[HSE06] silicon dangling bond with three oxygen back bonds near the interface between SiO₂ and the polar surfaces of 4H-SiC, 4.6 Å into the amorphous SiO2 from interface 1, the Si face, (0001), of 4H-SiC against SiO2, total charge 0, reaction: Si• + H2O → Si-OH + H (remark: one path at one site in one model; a higher saddle may be missing; not checked against measurements): transition-state energy relative to the isolated neutral dangling bond and gas-phase H₂O = 0.59 eV
[optB88-vdW//rev-vdW-DF2] Me-amd* + N₂H₄* → HMe-amd* + NH₂NH* on the Ni(111) surface, HMe-amd: N,N'-dimethylacetamidine, Me-amd: N,N'-dimethylacetamidinate (remark: the same calculation in rev-vdW-DF2 missed its lab check): activation energy relative to the separately adsorbed reactants = 0.64 eV
[HISS] beta-trisilicon tetranitride (P6₃/m), Si-site Bi (BiSi), total magnetic moment 1 μB for q = 0 and 0 μB for q = -1, metastable configuration at q = -1 (remark: one charge is never the lowest (negative U); such values missed their lab check): E_em^vert (e⁻ capture, initial q = 0) = 2.36 eV, vertical photoionization energy for electron emission from charge state -1 = 4.26 eV, vertical emission energy for radiative capture of a hole by the defect in charge state -1 = 2.37 eV, Franck-Condon photoionization energy for hole release from charge 0 = 4.26 eV
[ωB97M-V/SMD//B3LYP-D4] aqueous cleavage of the Si-N bond of Si(NHSiH3)2(OH)-NHSiH3 (a cluster model of silicon nitride) by water (helped by NH4⁺), explicit solvation by 3 further H2O, 1 mol dm⁻³ etchant, by an associative mechanism (remark: this method missed its lab check): ΔE_el(separated reactants → reactant complex) = -46.1 kJ/mol, electronic energy of the first transition state (Si–O bond formation with hydrogen transfer) with respect to the isolated reactants = 24.1 kJ/mol, E_el(INT1, adduct) − E_el(separated reactants) = -43.6 kJ/mol, electronic energy of the second intermediate (adduct) relative to the isolated reactants = -44.6 kJ/mol, ΔE(TS2, Si–N cleavage) relative to separated reactants = -40.0 kJ/mol, ΔE_elec of the product complex vs. separated reactants = -73.2 kJ/mol
[HSE06 on r2SCAN geometries] amorphous InGaZnO4 (cooled at 3 K/ps), O atom (bonded to 1 In and 3 Zn; 3.76 Å from the defect) at interstitial H (charge -1; as a hydroxyl; nearest metals Ga at 2.4 Å, Ga at 2.5 Å, Zn at 2.5 Å, Ga at 2.8 Å and In at 2.8 Å) (remark: such values missed their lab check; a learned potential made the glass; the structure isn't a minimum in HSE06; metals trap two of the electrons, and in HSE06 such forms are almost never as stable as charge +1; includes a lasting rearrangement of the glass): ¹⁷O quadrupole coupling constant (C_Q) = -2.66 MHz
[PBEsol] coherent epitaxial Ni film on Cu(100) (remark: the same calculation in r2SCAN+rVV10 missed its lab check on wetting): formation energy per atom of monolayer 1 relative to the unstrained bulk metal (negative = wetting) = 0.44 eV, energy per atom to add ML 2, referenced to strain-free bulk metal = -0.08 eV, energy per atom to add ML 3, referenced to strain-free bulk metal = 0.01 eV, change in surface energy on adding the first monolayer, relative to the bulk metal = 1.10 J m⁻², E_b per atom at 1 ML vs. free atoms (positive = bound) = 5.02 eV, energy of the substrate-capped first monolayer relative to the uncapped overlayer, per film atom = -0.38 eV
[HSE06 on r2SCAN geometries] amorphous In-Ga-Zn-O (In:Ga:Zn = 1:3:2), O atom (neighbours Ga at 1.86 Å (which has 4 O), Ga at 1.88 Å (4 O), Ga at 2.20 Å (4 O); 2.91 Å from the defect) at an O vacancy holding one H (charge +1; as H on metal; the missing O was bonded to 1 In, 1 Ga and 1 Zn; nearest metals Zn at 1.7 Å, Ga at 2.0 Å, In at 2.6 Å, Ga at 3.1 Å and Ga at 3.2 Å) (remark: such values missed their lab check; a learned potential made the glass): ¹⁷O quadrupole coupling constant (C_Q) = 4.40 MHz, asymmetry parameter η of the electric field gradient tensor = 0.58
[r2SCAN] ruthenium monosilicide (RuSi) (Pm-3m), V_Ru–F complex (remark: not checked against measurements): log₁₀(N_vac/N_host) for a trapped F fraction of 0.5 at T = 100 °C = -38.1, log₁₀(N_vac/N_host) for a trapped F fraction of 0.5 at T = 400 °C = -21.8, log₁₀(N_vac/N_host) for a trapped F fraction of 0.5 at T = 800 °C = -14.2